DFT results

NiAs-type ScTe, -2.4% uniaxial strain along [11-20], other dimensions held by MACE-MPA-0 (machine-learned potential) -> energy relative to the unstrained structure 4.473 meV per atom, uniaxial normal stress (compression negative) -2.405 GPa
rhombohedral Cu5Ge (R32), +1.5% uniaxial strain along [11-20], other dimensions held by PET-OMat-S (machine-learned potential) -> energy relative to the unstrained structure 1.356 meV per atom, uniaxial normal stress (compression negative) 2.275 GPa
orthorhombic PdCo (Pmma), +1.5% biaxial strain in the (001) plane by SevenNet-l3i5 (machine-learned potential) -> energy relative to the unstrained structure 4.439 meV per atom, mean biaxial stress (tension positive) 3.465 GPa
Ca8Co (Fm-3m), +0.75% uniaxial strain along [110] by PET-OMAD-S (machine-learned potential) -> energy relative to the unstrained structure 0.205 meV per atom, uniaxial normal stress (compression negative) 0.239 GPa
trigonal ordered Cd0.125Zn0.875O (P3m1), -1% biaxial strain in the (11-20) plane by MACE-MPA-0 (machine-learned potential) -> energy relative to the unstrained structure 1.332 meV per atom, mean biaxial stress (tension positive) -1.637 GPa
BeO (P42/mnm), -3% uniaxial strain along [100] by PBEsol -> energy relative to the unstrained structure 5.557 meV per atom, uniaxial normal stress (compression negative) -7.244 GPa
monoclinic V3Mg2O8 (C2/m), -3% biaxial strain in the (001) plane by MACE-MPA-0 (machine-learned potential) -> energy relative to the unstrained structure 3.891 meV per atom, mean biaxial stress (tension positive) -2.652 GPa
cubic TiSnBa2O6 (Fm-3m), -4.5% uniaxial strain along [110] by PBEsol -> energy relative to the unstrained structure 24.31 meV per atom, uniaxial normal stress (compression negative) -13.08 GPa
tetragonal Zr3GeO8 (I-42m), +1.6% uniaxial strain along [001], other dimensions held by PET-OMAD-S (machine-learned potential) -> energy relative to the unstrained structure 2.677 meV per atom, uniaxial normal stress (compression negative) 4.808 GPa
tetragonal AuNb8 (I4/mmm), -2% biaxial strain in the (001) plane by GFN1-xTB (tight binding) -> energy relative to the unstrained structure 4.035 meV per atom, mean biaxial stress (tension positive) -1.817 GPa
orthorhombic Al8Ni2Nb (Immm), +1.5% biaxial strain in the (100) plane by PBEsol -> energy relative to the unstrained structure 3.736 meV per atom, mean biaxial stress (tension positive) 2.717 GPa
Y5NiSe4 (I4/m), +1.6% biaxial strain in the (001) plane by MACE-MPA-0 (machine-learned potential) -> energy relative to the unstrained structure 5.373 meV per atom, mean biaxial stress (tension positive) 2.102 GPa
rhombohedral BiInS2 (R-3m), +2.4% biaxial strain in the (0001) plane by MACE-MPA-0 (machine-learned potential) -> energy relative to the unstrained structure 12.54 meV per atom, mean biaxial stress (tension positive) 3.073 GPa
L12 SnPd3 (Pm-3m), -1.5% biaxial strain in the (111) plane by PET-OMAD-S (machine-learned potential) -> energy relative to the unstrained structure 6.670 meV per atom, mean biaxial stress (tension positive) -4.681 GPa
AgAlGeS4 (I-4), +2% uniaxial strain along [001], other dimensions held by PET-OMAD-S+D3(BJ) (machine-learned potential) -> energy relative to the unstrained structure 1.768 meV per atom, uniaxial normal stress (compression negative) 1.347 GPa
cubic TiSrO3 (Pm-3m), +1.2% biaxial strain in the (111) plane by optB88-vdW -> energy relative to the unstrained structure 3.974 meV per atom, mean biaxial stress (tension positive) 4.292 GPa